Calculated properties

1. reactant complex of the gas-phase protolysis MoCp2Cl2 + N2H4 → Mo(NH2NH)CpCl2 + CpH, singlet: ωB97X-D3(BJ) Mo-C distance (bond that the reaction breaks) 2.25 Å, Mo-C Mayer bond order (bond that the reaction breaks) 2.58, H-N distance (bond that the reaction breaks) 1.02 Å, H-N Mayer bond order (bond that the reaction breaks) 0.96, Mo-N distance (bond that the reaction forms) 4.11 Å, Mo-N Mayer bond order (bond that the reaction forms) 0.00
2. a free-standing (112) film of 8 cation layers cut from tetragonal (P42/nmc) Hf0.5Zr0.5O2, indexed on a 3.6 × 3.6 × 5.2 Å cell, Hf and Zr in alternate planes, with 1 HCl taken up on each face per 37 Å² cell: PBEsol on r²SCAN+rVV10 geometries (remark: not checked against measurements; it may have no barrier to the lower form; only metastable) surface energy (mean of both faces, relative to the crystal and free HCl at 0 K) 0.55 J/m², energy relative to the bulk monoclinic (P21/c) phase and free HCl at 0 K 265.0 meV per cation
3. perovskite BaZrO3 with 1 Mg for Zr and 1 O vacancy in 8 formula units, lowest arrangement found, stress-free, space group Cm, pseudocubic axes a ≤ b ≤ c: LDA (remark: not checked against measurements) lattice constant a 4.129 Å, lattice constant b 4.129 Å, lattice constant c 4.140 Å, volume per formula unit 70.58 Å³, mean bond angle at the anions that join octahedra 169.5 degrees, largest deviation of a cell angle from 90° 0.1 degrees
4. Ru(CO)3 adsorbed on the Ru(0001) surface precovered with 7.9 × 10^14 O atoms/cm², 1.02 nm² cell: optB88-vdW//rev-vdW-DF2 (remark: the same calculation in rev-vdW-DF2 missed its lab check on clean surfaces; a ligand is bound by another atom than usual) change in adsorption energy from the clean surface (positive if weaker) 1.30 eV
5. hydroxylated monoclinic HfO2(-111), with 2.3 terminal OH and 2.3 bridging OH per nm², after adding 6.1 HF per nm², one impact of a neutral 25 eV Ar atom, incident along the normal, aimed at a point 0.1 Å from the highest Hf atom, on a line that passes 1.56 Å from H 0.9 Å above the top and 1.62 Å from H 0.8 Å above the top, slab at 0 K, depths below the host's highest atom, negative above it: r²SCAN molecular dynamics (remark: the total energy wasn't well conserved; one trajectory, not a mean) kinetic energy of the slab (at 403.7 fs) 5.87 eV
6. Si, substitutional B dopant next to C at an interstitial site, net spin 0 μB at charge +1 and 1 μB at charge 0: r²SCAN (remark: one charge would lose its carrier to a band) mass-weighted displacement ΔQ between the charge states (+1/0) 5.90 amu^½ Å, largest displacement of an atom between the charge states (+1/0) 0.72 Å
7. clean AlN(10-10) surface, N atom (in C2H6N; bonded to 2 C, and to Al of the surface) of reacted Sn(NMe2)4 (split into C4H12N2Sn (on Al and N), C2H6N (on Al and N) and C2H6N (on Al)), coverage 0.59 per nm²: r²SCAN ΔSCF on r²SCAN+rVV10 geometries (remark: its lab check passed, but had no case like this; other products may be lower) core-level N 1s binding energy (from the vacuum level of the adsorbate-free surface, calibrated to one measured line) 402.65 eV, core-level N 1s binding-energy shift (relative to the substrate's own line) 1.54 eV, initial-state part of the N 1s shift (relative to the substrate's own line) 1.09 eV, final-state (screening) part of the N 1s shift (relative to the substrate's own line) 0.45 eV
8. fluorinated anatase TiO2(101), with 5.2 terminal F and 5.2 bridging F per nm², after adsorbing 0.9 HF per nm², 1.16 nm² cell: rev-vdW-DF2//r²SCAN+rVV10 shift of the vacuum level from the unmodified surface (against the potential deep in the slab) -0.04 eV
9. amorphous InGaZnO4 surface with 6.9 OH groups per nm², band of the O-H stretch of weakly hydrogen-bonded OH bonded to Ga (one mode per cell) at the reacting site after the step O-ZrCl3* + H2O → O-ZrCl2(OH)* + HCl (earlier: ZrCl4 binds at O-H and loses Cl as HCl), 1.2 nm² cell: PBEsol (remark: such values missed their lab check in r2SCAN+rVV10; one small patch, and a learned potential made the glass; other bonds also changed, which the equation doesn't show; the product may have lower forms) harmonic wavenumber 3441 cm-1
10. ordered ZnSe0.25S0.75 (space group P-43m, #215), W at an interstitial site, an ordered alloy: HSE06 (remark: a lower state may be missing; this method missed its lab check on levels) zero phonon line (hole capture at charge +1) 1.80 eV, relaxation energy (hole capture at charge +1) 0.30 eV, mean phonon energy (hole capture at charge +1) 26 meV, lower bound on the Huang Rhys factor (hole capture at charge +1) 11.4, classical barrier to nonradiative capture (hole capture at charge +1) 1.85 eV, emission peak if radiative (hole capture at charge +1) 1.49 eV
11. ZrO2 in space group Pca2₁ (No. 29), (011) film at +2% biaxial strain, uniform polarization reversal through the tetragonal structure: PBEsol (remark: not checked against measurements) switching barrier 45.4 meV per formula unit, spontaneous polarization (half the charge switched along c) 48.8 μC/cm²
12. As vacancy plus Cl close to the interface between Al2O3 and the cation-terminated (001) face of In0.5Ga0.5As, 2.0 Å into the In0.5Ga0.5As from interface 1, the upper cation-terminated (001) face of In0.5Ga0.5As against Al2O3: TASK (remark: one site in one model; the same calculation in HSE06 missed its lab check) transition level above valence band of In0.5Ga0.5As (+2/0) 0.47 eV